Calculated properties

formula & space group & functional & calculated fundamental gap from G0W0 without electron–hole interaction [eV] \\
\hline
aluminium orthovanadate & Cmcm & G0W0 from r²SCAN, before the exciton & 5.53 \\